compound, symmetry, system, theory, remark, result
S3SeVW, P3m1, at 4 gigapascals, HSE06+D3(BJ), -, "near-Fermi-level density of states (DOS, window half-width ≈ 0.4 eV) 0.080 states/eV per atom; near-EF spin polarization 2.57 %; maximum site-projected spin moment 1.095 Bohr magnetons"
C2H6Cd, P21/c, at 2 gigapascals, r2SCAN+D3(BJ), -, lowest q = 0 optical phonon frequency ν_opt (minus sign if imaginary) 35.36 cm-1
Zn2HgS2Te, Cm, -, PET-MAD-S 1.6 (machine-learned potential), without LO-TO splitting, highest phonon wavenumber at q = 0 (without LO–TO splitting) 312 cm-1
FeNiPd, I4mm, -, EAM (force field), -, bulk modulus B 149 GPa